DFT results

| compound | space group | system | functional | remark | highest phonon wavenumber at q = 0 (without LO–TO splitting) [1/cm] |
|---|---|---|---|---|---|
| MnAl2Si | P63/mmc | - | hybrid DFT (HSE06) | without LO-TO splitting | 416 |
| AgTl2TaO4 | Cm | on the lattice of KTl2TaO4 | DFT-PBEsol | without LO-TO splitting | 798 |
| B4P2AsSb | Pmm2 | - | DFT-PBEsol | without LO-TO splitting | 733 |
| tetragonal Ga<sub>7</sub>P<sub>2</sub>As<sub>2</sub>Sb<sub>3</sub> | I-4m2 | - | DFT-PBEsol | without LO-TO splitting | 334 |